Relaxed structures from a DFT study of the reaction O-H* + Ti(NMe2)4 → O-Ti(NMe2)3* + HNMe2 (first ligand exchange) on GaN(0001), with OH on three in four of the top Ga atoms and H2O on the rest

They can include metastable forms and reference structures, such as a clean host or a free molecule. Learned potentials proposed many of the starting structures, and made any amorphous part.

A slab (C6Ga48H41N51O12Ti), relaxed in r2SCAN+rVV10 with the first 57 atoms held:
159
Lattice="11.0056 0 0 -5.5028 9.5311 0 0 0 32.5" pbc="T T F"
H 1.828 0.011 6
H -0.904 1.588 6.001
H 1.827 3.166 6.001
H 7.331 3.188 6
H 4.599 4.765 6.001
H 7.33 6.343 6
H 1.828 6.365 6.001
H -0.904 7.942 6.001
H 1.828 9.52 6.001
N 7.339 0.003 7.021
N 4.586 1.588 6.954
N 10.085 1.588 7.021
N 1.836 3.18 7.021
N 7.339 3.174 7.02
N -0.917 4.766 6.954
N 4.582 4.765 7.021
N -3.667 6.357 7.02
N 1.836 6.351 7.021
N -0.921 7.942 7.021
N 4.586 7.943 6.954
N -3.667 9.528 7.02
Ga 3.708 0.068 7.604
Ga 0.917 1.588 7.64
Ga 6.341 1.589 7.604
Ga 3.708 3.109 7.604
Ga -1.795 3.245 7.604
Ga 0.839 4.766 7.604
Ga 6.42 4.765 7.64
Ga -1.795 6.286 7.604
Ga 3.708 6.422 7.604
Ga 0.917 7.943 7.641
Ga 6.342 7.943 7.604
Ga 3.708 9.463 7.604
N 3.668 0 9.56
N 9.171 0 9.56
N 0.917 1.589 9.56
N 6.42 1.589 9.56
N -1.834 3.177 9.56
N 3.668 3.177 9.56
N 0.917 4.766 9.56
N 6.42 4.766 9.56
N -1.834 6.354 9.56
N 3.668 6.354 9.56
N -4.586 7.943 9.56
N 0.917 7.943 9.56
Ga 1.834 0 10.198
Ga 7.337 0 10.198
Ga -0.917 1.589 10.198
Ga 4.586 1.589 10.198
Ga 1.834 3.177 10.198
Ga 7.337 3.177 10.198
Ga -0.917 4.766 10.198
Ga 4.586 4.766 10.198
Ga -3.669 6.354 10.198
Ga 1.834 6.354 10.198
Ga -0.917 7.943 10.198
Ga 4.586 7.943 10.198
N -0.913 1.589 12.133
N 4.583 1.589 12.148
N 1.829 3.176 12.14
N 7.337 3.179 12.145
N -0.917 4.772 12.139
N 4.602 4.765 12.15
N 1.83 6.341 12.14
N 7.326 6.347 12.142
N -0.908 7.953 12.137
N 4.575 7.952 12.138
N -3.662 9.524 12.142
N 1.831 9.53 12.138
Ga 9.165 0.011 12.795
Ga 0.918 1.58 12.772
Ga 6.422 1.587 12.791
Ga -1.829 3.18 12.779
Ga 3.663 3.18 12.775
Ga 0.908 4.758 12.804
Ga 6.436 4.759 12.823
Ga -1.837 6.368 12.77
Ga 3.667 6.358 12.773
Ga 0.927 7.935 12.791
Ga 6.406 7.939 12.785
Ga -1.828 9.529 12.804
N 9.161 0.035 14.739
N 0.925 1.572 14.704
N 6.418 1.584 14.732
N -1.82 3.178 14.708
N 3.652 3.194 14.721
N -1.846 6.384 14.688
N 3.672 6.356 14.707
N 0.943 7.916 14.72
N 6.39 7.943 14.719
N 3.677 0.003 14.774
N 0.894 4.74 14.774
N 6.446 4.75 14.81
Ga 4.593 1.612 15.344
Ga -0.967 4.789 15.347
Ga 4.588 4.783 15.291
Ga -3.681 9.52 15.342
Ga -0.894 1.601 15.351
Ga 1.817 3.147 15.361
Ga 7.377 3.132 15.412
Ga 1.847 6.333 15.375
Ga -3.659 6.392 15.393
Ga -0.895 7.925 15.379
Ga 4.567 7.962 15.374
Ga 1.826 9.518 15.39
O -0.634 1.781 17.212
O 4.521 2.026 17.168
O 1.957 2.73 17.222
O 7.75 2.896 17.212
O 4.369 4.802 17.224
O -1.241 5.047 17.154
O 2.119 6.024 17.193
O -3.659 6.757 17.194
O -0.635 7.921 17.192
O 4.342 7.949 17.182
O -3.883 9.456 17.204
O 1.756 9.473 17.227
H 2.911 2.473 17.351
H 3.454 5.241 17.404
H 3.43 8.236 17.37
H -3.83 8.486 17.408
H 7.253 2.134 17.546
H 9.513 2.11 17.544
H -1.742 4.307 17.527
H -0.869 7.05 17.543
H 1.039 8.854 17.465
H 4.405 3.879 17.551
H 1.322 5.691 17.622
H -2.934 6.251 17.587
H 4.756 1.286 17.741
H 5.065 8.86 18.366
Ti 1.04 1.443 18.533
H 0.169 4.217 18.574
H -2.293 8.755 18.8
H 8.996 0.889 19.275
N 5.294 9.314 19.28
H 4.562 0.193 19.356
N 2.669 1.129 19.547
H -4.2 7.87 19.544
C 0.093 4.002 19.636
C -1.997 9.478 19.552
C 9.484 0.113 19.86
N 0.417 2.623 19.909
H -0.933 4.25 19.947
H 3.337 8.758 19.851
H 4.315 2.346 20.02
C 5.941 8.261 20.077
H 0.77 4.679 20.185
H 5.246 7.431 20.239
C 3.297 2.138 20.381
H 2.737 3.07 20.367
H -2.012 8.998 20.543
H 9.599 0.453 20.888
H -4.745 8.655 21.043
C 0.346 2.346 21.322
H 3.398 1.799 21.423
H 0.677 1.33 21.539
H -0.678 2.47 21.702
H 0.98 3.04 21.891

A slab (C6Ga48H41N51O12Ti), relaxed in r2SCAN+rVV10 with the first 57 atoms held:
159
Lattice="11.0056 0 0 -5.5028 9.5311 0 0 0 32.5" pbc="T T F"
H 1.828 0.011 6
H -0.904 1.588 6.001
H 1.827 3.166 6.001
H 7.331 3.188 6
H 4.599 4.765 6.001
H 7.33 6.343 6
H 1.828 6.365 6.001
H -0.904 7.942 6.001
H 1.828 9.52 6.001
N 7.339 0.003 7.021
N 4.586 1.588 6.954
N 10.085 1.588 7.021
N 1.836 3.18 7.021
N 7.339 3.174 7.02
N -0.917 4.766 6.954
N 4.582 4.765 7.021
N -3.667 6.357 7.02
N 1.836 6.351 7.021
N -0.921 7.942 7.021
N 4.586 7.942 6.954
N -3.667 9.528 7.02
Ga 3.708 0.068 7.604
Ga 0.917 1.588 7.64
Ga 6.341 1.589 7.604
Ga 3.708 3.109 7.604
Ga -1.795 3.245 7.604
Ga 0.839 4.766 7.604
Ga 6.42 4.765 7.64
Ga -1.795 6.286 7.604
Ga 3.708 6.422 7.604
Ga 0.917 7.942 7.64
Ga 6.342 7.943 7.604
Ga 3.708 9.463 7.604
N 3.668 0 9.56
N 9.171 0 9.56
N 0.917 1.588 9.56
N 6.42 1.588 9.56
N -1.834 3.177 9.56
N 3.668 3.177 9.56
N 0.917 4.766 9.56
N 6.42 4.766 9.56
N -1.834 6.354 9.56
N 3.668 6.354 9.56
N -4.586 7.943 9.56
N 0.917 7.943 9.56
Ga 1.834 0 10.198
Ga 7.337 0 10.198
Ga -0.917 1.588 10.198
Ga 4.586 1.588 10.198
Ga 1.834 3.177 10.198
Ga 7.337 3.177 10.198
Ga -0.917 4.766 10.198
Ga 4.586 4.766 10.198
Ga -3.668 6.354 10.198
Ga 1.834 6.354 10.198
Ga -0.917 7.943 10.198
Ga 4.586 7.943 10.198
N -0.913 1.603 12.134
N 1.838 3.173 12.14
N 7.338 3.171 12.141
N -0.914 4.776 12.144
N 4.593 4.764 12.143
N 1.83 6.344 12.136
N 7.337 6.346 12.143
N -0.923 7.946 12.143
N 4.588 7.954 12.137
N -3.67 9.528 12.141
N 1.829 9.525 12.136
N 4.581 1.586 12.152
Ga 9.169 0.02 12.765
Ga 0.92 1.588 12.783
Ga 6.418 1.583 12.795
Ga -1.831 3.194 12.793
Ga 3.668 3.177 12.794
Ga 0.916 4.753 12.804
Ga 6.431 4.754 12.795
Ga -1.835 6.358 12.806
Ga 3.667 6.361 12.755
Ga -4.581 7.937 12.783
Ga 0.912 7.931 12.784
Ga -1.841 9.529 12.809
N 9.175 0.038 14.706
N 0.92 1.59 14.712
N 6.419 1.567 14.739
N -1.826 3.206 14.73
N 6.434 4.739 14.743
N 3.681 6.376 14.692
N 0.915 7.913 14.712
N 6.415 7.932 14.733
N 3.642 0 14.766
N 3.677 3.193 14.753
N 0.924 4.739 14.752
N -1.847 6.363 14.752
Ga -0.902 1.624 15.336
Ga 4.599 4.784 15.286
Ga 4.579 7.971 15.271
Ga 1.833 9.504 15.342
Ga 1.801 0.011 15.382
Ga 4.588 1.585 15.384
Ga 7.357 3.145 15.399
Ga 1.837 3.159 15.399
Ga -0.916 4.785 15.419
Ga 1.844 6.337 15.354
Ga 7.333 6.346 15.389
Ga -0.916 7.943 15.395
O 2.24 6.167 17.146
O 1.331 0.018 17.2
O 4.528 1.71 17.213
O -0.814 1.803 17.193
O 1.957 2.849 17.235
O 7.599 3.021 17.211
O -0.879 5.136 17.214
O 4.626 5.091 17.207
O 7.023 6.375 17.218
O -0.779 8.089 17.218
O 4.351 8.138 17.197
O 2.049 9.217 17.152
H 3.398 8.546 17.334
H 2.866 2.506 17.404
H 3.766 5.585 17.408
H 5.44 5.635 17.423
H 9.35 2.235 17.458
H 1.289 8.713 17.489
H 5.023 8.762 17.544
H 4.529 0.825 17.605
H 6.846 2.575 17.623
H 1.497 5.787 17.63
H -0.843 7.194 17.59
H -3.767 8.781 17.629
H -3.345 5.794 17.658
H -0.578 4.407 17.791
H 8.755 0.774 18.736
Ti 0.744 1.75 18.688
H 2.009 4.522 19.059
H -1.919 9.119 19.128
N 0.222 3.488 19.435
H 0.623 5.562 19.476
N 2.351 1.249 19.628
H -3.584 8.713 19.601
C 9.152 0.424 19.682
C 1.118 4.597 19.68
N 10.572 0.679 19.826
H 4.355 1.882 19.828
H 3.43 8.878 19.756
C -2.752 9.395 19.79
H 9.237 2.974 19.908
H 3.156 3.164 19.979
H -1.371 4.679 20.131
C 3.351 2.12 20.208
C -0.983 3.655 20.232
H 8.581 0.907 20.491
H 1.439 4.633 20.733
H -2.42 9.209 20.822
C -0.059 0.247 21.166
H 3.378 2.011 21.303
H -0.797 3.48 21.303
H 5.298 8.694 21.291
H 0.971 0.498 21.394
H 10.304 0.737 21.913

A slab (C8Ga48H48N52O12Ti), relaxed in r2SCAN+rVV10 with the first 57 atoms held:
169
Lattice="11.0056 0 0 -5.5028 9.5311 0 0 0 32.5" pbc="T T F"
H 1.828 0.011 6
H -0.904 1.588 6.001
H 1.827 3.166 6.001
H 7.331 3.188 6
H 4.599 4.765 6.001
H 7.33 6.343 6
H 1.828 6.365 6.001
H -0.904 7.942 6.001
H 1.828 9.52 6.001
N 7.339 0.003 7.021
N 4.586 1.588 6.954
N 10.085 1.588 7.021
N 1.836 3.18 7.021
N 7.339 3.174 7.02
N -0.917 4.766 6.954
N 4.582 4.765 7.021
N -3.667 6.357 7.02
N 1.836 6.351 7.021
N -0.921 7.942 7.021
N 4.586 7.943 6.954
N -3.667 9.528 7.02
Ga 3.708 0.068 7.604
Ga 0.917 1.588 7.64
Ga 6.341 1.589 7.604
Ga 3.708 3.109 7.604
Ga -1.795 3.245 7.604
Ga 0.839 4.766 7.604
Ga 6.42 4.765 7.64
Ga -1.795 6.286 7.604
Ga 3.708 6.422 7.604
Ga 0.917 7.943 7.641
Ga 6.342 7.943 7.604
Ga 3.708 9.463 7.604
N 3.668 0 9.56
N 9.171 0 9.56
N 0.917 1.589 9.56
N 6.42 1.589 9.56
N -1.834 3.177 9.56
N 3.668 3.177 9.56
N 0.917 4.766 9.56
N 6.42 4.766 9.56
N -1.834 6.354 9.56
N 3.668 6.354 9.56
N -4.586 7.943 9.56
N 0.917 7.943 9.56
Ga 1.834 0 10.198
Ga 7.337 0 10.198
Ga -0.917 1.589 10.198
Ga 4.586 1.589 10.198
Ga 1.834 3.177 10.198
Ga 7.337 3.177 10.198
Ga -0.917 4.766 10.198
Ga 4.586 4.766 10.198
Ga -3.669 6.354 10.198
Ga 1.834 6.354 10.198
Ga -0.917 7.943 10.198
Ga 4.586 7.943 10.198
N -0.912 1.601 12.131
N 1.836 3.173 12.142
N 7.335 3.163 12.145
N -0.917 4.775 12.14
N 4.588 4.77 12.143
N 7.337 6.339 12.134
N 1.828 6.358 12.14
N -0.913 7.941 12.144
N 4.585 7.956 12.136
N -3.667 9.523 12.129
N 7.326 -0.001 12.153
N 4.59 1.591 12.156
Ga 9.169 0.023 12.772
Ga 0.92 1.575 12.776
Ga 6.418 1.586 12.832
Ga -1.832 3.19 12.789
Ga 3.671 3.179 12.784
Ga 0.913 4.765 12.784
Ga 6.429 4.751 12.79
Ga -1.839 6.357 12.803
Ga 3.664 6.368 12.762
Ga -4.578 7.93 12.768
Ga 0.914 7.939 12.816
Ga -1.836 9.527 12.789
N 9.181 0.044 14.708
N 0.935 1.565 14.706
N -1.831 3.201 14.718
N 3.669 3.2 14.749
N 6.422 4.729 14.726
N 0.92 4.757 14.728
N -1.856 6.36 14.746
N 3.674 6.388 14.706
N 6.424 7.916 14.702
N -1.846 9.525 14.72
N 6.41 1.574 14.815
N 0.916 7.924 14.769
Ga 1.822 3.166 15.3
Ga 4.596 4.792 15.283
Ga 4.597 7.98 15.261
Ga -0.896 1.63 15.358
Ga 4.55 1.578 15.393
Ga 7.361 3.162 15.425
Ga -0.919 4.778 15.396
Ga 1.846 6.337 15.385
Ga 7.318 6.335 15.391
Ga -0.937 7.944 15.397
Ga -3.671 9.507 15.372
Ga 1.857 9.507 15.403
O 4.141 1.627 17.194
O -0.606 1.853 17.163
O 1.853 2.889 17.217
O 7.717 3.384 17.216
O -0.678 5.08 17.186
O 4.564 5.084 17.197
O 2.176 6.119 17.19
O 6.973 6.219 17.21
O -1.019 8.182 17.215
O 4.657 8.229 17.182
O -3.98 9.359 17.194
O 2.26 9.388 17.198
H 2.661 2.302 17.401
H 0.992 2.418 17.435
H 3.684 5.548 17.403
H 5.374 5.649 17.404
H 3.828 8.749 17.412
H 5.517 8.742 17.378
H 4.175 0.724 17.549
H 9.646 2.327 17.547
H 7.374 5.384 17.513
H 1.432 5.652 17.599
H -0.944 7.318 17.645
H -3.359 8.716 17.567
H -1.262 4.539 17.734
H 1.575 8.931 17.701
H 7.301 2.81 17.879
H 5.24 3.158 18.9
H 5.715 0.72 19.021
H 9.298 0.76 19.162
H 0.473 4.332 19.295
H -1.584 5.846 19.383
C 5.787 3.286 19.842
H 6.257 4.273 19.823
H 10.813 0.176 19.854
C 9.729 0.248 20.03
C 6.174 0.924 19.997
N 6.78 2.242 20.034
H 3.818 8.755 20.036
H 0.394 2.783 20.149
H 6.918 0.15 20.193
C 0.082 3.829 20.19
N -1.362 3.923 20.267
C -1.819 5.299 20.307
H -2.903 5.348 20.448
H 5.042 3.284 20.654
H 5.377 0.825 20.752
Ti 8.456 2.56 20.954
H 0.566 4.296 21.063
H -1.354 5.851 21.138
N 9.417 0.954 21.252
H -0.012 0.178 22.416
C 9.899 0.292 22.437
H 3.97 8.813 22.534
H 6.081 2.259 22.697
N 7.966 3.175 22.691
H -1.229 4.183 23.019
H 9.63 0.865 23.324
C 6.709 2.878 23.339
C -2.175 3.981 23.524
H 6.151 3.795 23.581
H -2.641 4.945 23.779
H 6.865 2.336 24.284
H -1.949 3.472 24.473

A slab (C8Ga48H48N52O12Ti), relaxed in r2SCAN+rVV10 with the first 57 atoms held:
169
Lattice="11.0056 0 0 -5.5028 9.5311 0 0 0 32.5" pbc="T T F"
H 1.828 0.011 6
H -0.904 1.588 6.001
H 1.827 3.166 6.001
H 7.331 3.188 6
H 4.599 4.765 6.001
H 7.33 6.343 6
H 1.828 6.365 6.001
H -0.904 7.942 6.001
H 1.828 9.52 6.001
N 7.339 0.003 7.021
N 4.586 1.588 6.954
N 10.085 1.588 7.021
N 1.836 3.18 7.021
N 7.339 3.174 7.02
N -0.917 4.766 6.954
N 4.582 4.765 7.021
N -3.667 6.357 7.02
N 1.836 6.351 7.021
N -0.921 7.942 7.021
N 4.586 7.943 6.954
N -3.667 9.528 7.02
Ga 3.708 0.068 7.604
Ga 0.917 1.588 7.64
Ga 6.341 1.589 7.604
Ga 3.708 3.109 7.604
Ga -1.795 3.245 7.604
Ga 0.839 4.766 7.604
Ga 6.42 4.765 7.64
Ga -1.795 6.286 7.604
Ga 3.708 6.422 7.604
Ga 0.917 7.943 7.641
Ga 6.342 7.943 7.604
Ga 3.708 9.463 7.604
N 3.668 0 9.56
N 9.171 0 9.56
N 0.917 1.589 9.56
N 6.42 1.589 9.56
N -1.834 3.177 9.56
N 3.668 3.177 9.56
N 0.917 4.766 9.56
N 6.42 4.766 9.56
N -1.834 6.354 9.56
N 3.668 6.354 9.56
N -4.586 7.943 9.56
N 0.917 7.943 9.56
Ga 1.834 0 10.198
Ga 7.337 0 10.198
Ga -0.917 1.589 10.198
Ga 4.586 1.589 10.198
Ga 1.834 3.177 10.198
Ga 7.337 3.177 10.198
Ga -0.917 4.766 10.198
Ga 4.586 4.766 10.198
Ga -3.669 6.354 10.198
Ga 1.834 6.354 10.198
Ga -0.917 7.943 10.198
Ga 4.586 7.943 10.198
N -0.913 1.602 12.132
N 1.836 3.172 12.145
N 7.334 3.163 12.141
N -0.915 4.774 12.14
N 4.587 4.77 12.142
N 7.338 6.342 12.133
N 1.828 6.354 12.142
N -0.913 7.944 12.145
N 4.586 7.954 12.136
N -3.668 9.526 12.134
N 1.825 9.526 12.147
N 4.588 1.59 12.153
Ga 9.169 0.021 12.771
Ga 0.916 1.577 12.782
Ga 6.418 1.58 12.82
Ga -1.835 3.191 12.789
Ga 3.672 3.178 12.784
Ga 0.913 4.763 12.792
Ga 6.429 4.753 12.782
Ga -1.837 6.358 12.798
Ga 3.664 6.369 12.765
Ga -4.579 7.932 12.771
Ga 0.916 7.937 12.815
Ga -1.837 9.53 12.794
N 3.656 0.001 14.733
N 9.181 0.04 14.704
N 0.925 1.569 14.717
N -1.839 3.205 14.719
N 6.424 4.737 14.715
N 0.92 4.75 14.743
N -1.85 6.361 14.738
N 3.675 6.388 14.71
N 6.425 7.919 14.708
N 6.413 1.562 14.789
N 3.674 3.196 14.75
N 0.92 7.919 14.764
Ga 1.827 3.158 15.305
Ga 4.601 4.793 15.277
Ga 4.597 7.981 15.268
Ga -0.909 1.63 15.364
Ga 4.568 1.576 15.39
Ga 7.351 3.16 15.402
Ga -0.927 4.779 15.398
Ga 1.848 6.334 15.396
Ga 7.328 6.337 15.381
Ga -0.932 7.944 15.389
Ga -3.674 9.51 15.379
Ga 1.859 9.503 15.401
O 4.27 1.717 17.216
O -0.707 1.87 17.17
O 1.971 2.862 17.22
O 7.561 3.21 17.224
O -0.822 5.112 17.2
O 4.649 5.084 17.185
O 2.209 6.116 17.193
O 6.984 6.25 17.204
O -0.998 8.13 17.206
O 4.654 8.241 17.191
O -3.978 9.425 17.202
O 2.25 9.353 17.198
H 2.848 2.34 17.383
H 3.796 5.555 17.429
H 5.492 5.63 17.374
H 3.814 8.751 17.416
H 5.498 8.767 17.393
H 9.433 2.096 17.549
H 1.21 2.324 17.535
H 7.523 5.538 17.581
H 1.468 5.683 17.64
H -0.966 7.25 17.612
H -3.341 8.822 17.613
H 4.307 0.862 17.671
H 6.834 2.773 17.685
H -0.996 4.316 17.715
H 1.585 8.837 17.67
H 4.15 3.292 19.25
H 0.527 3.834 19.244
H 0.078 9.272 19.179
H -0.073 1.356 19.44
H -2.092 8.088 19.439
H 5.715 3.843 19.852
H 4.302 4.913 19.948
C 5.405 0.236 20.146
H 5.87 1.224 20.117
C 4.63 3.866 20.05
C 0.973 3.755 20.247
H 1.812 4.453 20.293
N 3.991 0.339 20.431
C -2.153 8.572 20.424
C 0.319 1.458 20.461
N 1.408 2.41 20.539
H -3.21 8.655 20.688
H 0.644 0.468 20.793
H 0.43 9.168 20.908
H 0.208 4.096 20.963
H -0.516 1.759 21.114
Ti 3.111 1.858 21.242
H -1.686 7.888 21.151
N 4.304 3.327 21.35
C 4.926 4.034 22.44
H 6.024 4.005 22.363
H 4.631 5.094 22.452
N 2.75 1.32 23.039
H 4.444 0.087 23.143
H 0.984 2.423 23.26
H 4.636 3.586 23.39
C 3.602 0.401 23.763
C 1.619 1.745 23.832
H -2.451 9.031 24.074
H 1.006 0.888 24.153
H 4.006 0.863 24.676
H 1.942 2.268 24.744

A slab (C8Ga48H48N52O12Ti), relaxed in r2SCAN+rVV10 with the first 57 atoms held:
169
Lattice="11.0056 0 0 -5.5028 9.5311 0 0 0 32.5" pbc="T T F"
H 1.828 0.011 6
H -0.904 1.588 6.001
H 1.827 3.166 6.001
H 7.331 3.188 6
H 4.599 4.765 6.001
H 7.33 6.343 6
H 1.828 6.365 6.001
H -0.904 7.942 6.001
H 1.828 9.52 6.001
N 7.339 0.003 7.021
N 4.586 1.588 6.954
N 10.085 1.588 7.021
N 1.836 3.18 7.021
N 7.339 3.174 7.02
N -0.917 4.766 6.954
N 4.582 4.765 7.021
N -3.667 6.357 7.02
N 1.836 6.351 7.021
N -0.921 7.942 7.021
N 4.586 7.943 6.954
N -3.667 9.528 7.02
Ga 3.708 0.068 7.604
Ga 0.917 1.588 7.64
Ga 6.341 1.589 7.604
Ga 3.708 3.109 7.604
Ga -1.795 3.245 7.604
Ga 0.839 4.766 7.604
Ga 6.42 4.765 7.64
Ga -1.795 6.286 7.604
Ga 3.708 6.422 7.604
Ga 0.917 7.943 7.641
Ga 6.342 7.943 7.604
Ga 3.708 9.463 7.604
N 3.668 0 9.56
N 9.171 0 9.56
N 0.917 1.589 9.56
N 6.42 1.589 9.56
N -1.834 3.177 9.56
N 3.668 3.177 9.56
N 0.917 4.766 9.56
N 6.42 4.766 9.56
N -1.834 6.354 9.56
N 3.668 6.354 9.56
N -4.586 7.943 9.56
N 0.917 7.943 9.56
Ga 1.834 0 10.198
Ga 7.337 0 10.198
Ga -0.917 1.589 10.198
Ga 4.586 1.589 10.198
Ga 1.834 3.177 10.198
Ga 7.337 3.177 10.198
Ga -0.917 4.766 10.198
Ga 4.586 4.766 10.198
Ga -3.669 6.354 10.198
Ga 1.834 6.354 10.198
Ga -0.917 7.943 10.198
Ga 4.586 7.943 10.198
N -0.914 1.603 12.132
N 1.836 3.173 12.143
N 7.335 3.162 12.144
N -0.916 4.774 12.142
N 4.586 4.77 12.142
N 7.339 6.34 12.133
N 1.828 6.357 12.143
N -0.913 7.942 12.145
N 4.586 7.954 12.135
N -3.668 9.526 12.131
N 4.59 1.591 12.152
N 1.824 9.526 12.151
Ga 9.17 0.021 12.77
Ga 0.917 1.578 12.777
Ga 6.418 1.581 12.825
Ga -1.834 3.191 12.794
Ga 3.672 3.178 12.785
Ga 0.913 4.764 12.789
Ga 6.427 4.752 12.782
Ga -1.836 6.357 12.802
Ga 3.664 6.368 12.767
Ga -4.579 7.93 12.766
Ga 0.913 7.938 12.819
Ga -1.835 9.53 12.788
N 3.659 0.002 14.72
N 9.184 0.039 14.703
N 0.926 1.57 14.71
N -1.834 3.204 14.728
N 6.42 4.734 14.715
N 0.921 4.754 14.737
N -1.851 6.358 14.744
N 3.676 6.388 14.713
N 6.427 7.917 14.699
N 6.412 1.564 14.799
N 3.672 3.197 14.751
N 0.914 7.922 14.774
Ga 1.826 3.162 15.301
Ga 4.598 4.791 15.285
Ga 4.602 7.981 15.268
Ga -0.904 1.626 15.364
Ga 4.561 1.576 15.395
Ga 7.352 3.163 15.405
Ga -0.921 4.781 15.405
Ga 1.848 6.335 15.394
Ga 7.323 6.335 15.38
Ga -0.941 7.947 15.396
Ga -3.67 9.51 15.361
Ga 1.862 9.503 15.402
O 4.218 1.684 17.212
O -0.659 1.84 17.172
O 1.918 2.865 17.22
O 7.582 3.254 17.226
O -0.753 5.109 17.205
O 4.615 5.067 17.201
O 2.189 6.118 17.194
O 6.969 6.218 17.196
O -1.077 8.178 17.208
O 4.696 8.231 17.188
O -3.953 9.396 17.182
O 2.295 9.362 17.19
H 2.771 2.317 17.39
H 3.754 5.537 17.432
H 5.445 5.626 17.387
H 5.559 8.738 17.382
H 3.873 8.757 17.422
H 1.115 2.351 17.484
H 7.454 5.45 17.541
H 4.273 0.809 17.629
H 9.499 2.055 17.589
H 1.437 5.681 17.62
H -3.266 8.833 17.571
H 6.862 2.835 17.712
H -1.023 4.35 17.732
H -1.004 7.322 17.654
H 1.65 8.85 17.694
H 6.21 0.845 18.997
H 0.731 7.863 19.171
H -2.645 7.709 19.343
H 0.611 1.103 19.361
H 2.443 2.851 19.859
H -2.358 6.05 19.873
H 7.01 6.739 19.939
C 5.947 0.875 20.066
C -2.931 6.965 20.098
H 5.327 1.761 20.222
C 0.538 8.021 20.245
H -4.804 9.102 20.235
C 0.866 0.646 20.327
N -0.246 9.209 20.486
H 6.888 1.015 20.622
H 0.021 7.134 20.617
N 2.232 0.918 20.714
H 1.52 8.075 20.742
C 2.492 2.336 20.83
H 0.154 1.036 21.073
H 3.486 2.517 21.25
N -2.664 7.461 21.429
Ti -1.951 9.219 21.381
H 1.765 2.823 21.498
H -2.424 5.59 22.371
H 6.944 6.255 22.446
C -2.996 6.526 22.471
N 3.914 0.197 23.188
H 0.454 9.273 23.196
H -2.774 6.959 23.446
H 1.926 0.79 23.505
C 5.191 0.141 23.862
C 2.878 0.742 24.039
H 5.514 1.138 24.199
H 3.128 1.757 24.382
H -0.357 9.032 24.756
H 2.731 0.124 24.937
